First-principles data

InGaZnO4 in the amorphous phase, O atom (bonded to 2 In and 1 Ga at 1.93 to 2.18 Å), undefected host, quenched structure no. 7 by r2SCAN (remark: such values missed their lab check; a learned potential made the glass) → oxygen-17 quadrupolar coupling C_Q 4.33 MHz, asymmetry ηQ of the quadrupole coupling tensor 0.14
amorphous In-Ga-Zn-O (In:Ga:Zn = 4:1:1), O atom (bonded to 4 In; 2.95 Å from the defect) at an O vacancy holding one H (charge -1; as H on metal; the missing O was bonded to 3 In and 1 Zn; nearest metals Zn at 1.6 Å, In at 2.1 Å, In at 2.2 Å, In at 3.6 Å and In at 3.7 Å) by r2SCAN (remark: such values missed their lab check; a learned potential made the glass; it may ionize in a larger cell; metals trap two of the electrons, and in HSE06 such forms are almost never as stable as charge +1; includes a lasting rearrangement of the glass) → oxygen-17 quadrupolar coupling C_Q -1.68 MHz, asymmetry ηQ of the quadrupole coupling tensor 0.83
amorphous In-Ga-Zn-O (In:Ga:Zn = 3:1:2), O atom (bonded to 2 In and 2 Zn; 2.43 Å from the defect) at interstitial H (charge -1; as H on metal; nearest metals Zn at 1.8 Å, In at 1.9 Å, In at 2.8 Å, Zn at 3.1 Å and Ga at 3.3 Å) by LAK on r2SCAN geometries (remark: such values missed their lab check; a learned potential made the glass; usually not the lowest form at this charge) → oxygen-17 quadrupolar coupling C_Q -2.71 MHz
non-crystalline In-Ga oxide of metal composition In:Ga = 1:1, O atom (bonded to 3 In and 1 Ga; 2.92 Å from the defect) at an O vacancy holding two H (charge 0; as two H on metals; the missing O was bonded to 1 In and 2 Ga; nearest metals Ga at 1.9 Å, Ga at 2.0 Å, In at 2.2 Å, In at 3.2 Å and Ga at 3.2 Å) by LAK on r2SCAN geometries (remark: such values missed their lab check; a learned potential made the glass) → oxygen-17 quadrupolar coupling C_Q 2.63 MHz
amorphous In-Ga-Zn-O (In:Ga:Zn = 2:1:1), O atom (of a hydroxyl; neighbours In at 2.22 Å (which has 5 O), In at 2.30 Å (6 O), In at 2.45 Å (6 O); H at 0.986 Å; 0.99 Å from the defect) at interstitial H (charge +1; as a hydroxyl; nearest metals In at 2.6 Å, Ga at 2.6 Å, In at 2.6 Å, Ga at 2.6 Å and In at 2.9 Å) by LAK on r2SCAN geometries (remark: such values missed their lab check; a learned potential made the glass; includes a lasting rearrangement of the glass; the sign means little, as η is near 1) → oxygen-17 quadrupolar coupling C_Q -5.16 MHz, asymmetry ηQ of the quadrupole coupling tensor 0.94
amorphous In-Ga-Zn-O (In:Ga:Zn = 4:2:3), O atom (bonded to 2 In and 1 Ga; 2.53 Å from the defect) at an O vacancy holding one H (charge -1; as H on metal; the missing O was bonded to 1 In, 1 Ga and 1 Zn; nearest metals Zn at 1.8 Å, In at 1.8 Å, In at 2.8 Å, In at 2.9 Å and Ga at 3.1 Å) by r2SCAN (remark: such values missed their lab check; a learned potential made the glass; metals trap two of the electrons, and in HSE06 such forms are almost never as stable as charge +1) → oxygen-17 quadrupolar coupling C_Q 4.77 MHz, asymmetry ηQ of the quadrupole coupling tensor 0.50